Computed values

Formula, Case, Method, Remark, Result
a-SiO2 terminated by OH at an areal density of 4.1 nm⁻², "band of the bend of OH bonded to Si (the lower in wavenumber of 2 such; one mode per cell) at the reacting site after the step O-H* + O-SiMe2(NMe2)* → (O)2SiMe2* + HNMe2 (earlier: SiMe2(NMe2)2 binds at O-H and loses NMe2 as HNMe2), 1.5 nm² cell", PBEsol, "not checked against measurements; one small patch, and a learned potential made the glass; the product may have lower forms; rough, from few k-points", IR band intensity per simulation cell (sum over both field directions parallel to the surface) 230 km/mol
"H-saturated Si(100)-2×1 (two H per dimer, one on each Si)", "band of the bend of CH bonded to two C and Ru (mixed with the skeletal bend at CH bonded to two C and Ru; the 6th highest in wavenumber of 6 such; 5 modes per cell) at the reacting site after the step Si-H* + RuCp2 → Si-Ru(C5H5)* + CpH, 1.2 nm² cell", PBEsol, "not checked against measurements; the product may have lower forms; rough, from few k-points", IR band intensity per simulation cell (sum over both field directions parallel to the surface) 41 km/mol
(0001)-oriented β-Si3N4 with 6.0 NH2 and 6.0 NH surface species per nm², "band of the O-C stretch of CH3 bonded to O (3 modes per cell) at the reacting site after the step N-H* + Hf(OMe)4 → N-Hf(OMe)3* + MeOH, 1.5 nm² cell", PBEsol, "not checked against measurements; the product may have lower forms; rough, from few k-points", IR band intensity per simulation cell (sum over both field directions parallel to the surface) 330 km/mol
"H-saturated Ge(100)-2×1 (two H per dimer, one on each Ge)", "band of the skeletal bend at N bonded to two C and Ge (mixed with the Ge-N stretch of N bonded to two C and Ge; skeletal bend at Ge bonded to three Ge and N; one mode per cell) at the reacting site after the step Ge-H* + SiMe3(NMe2) → Ge-NMe2* + SiHMe3, 1.3 nm² cell", rev-vdW-DF2, not checked against measurements; the product may have lower forms, IR intensity per cell with the field normal to the surface 2.1 km/mol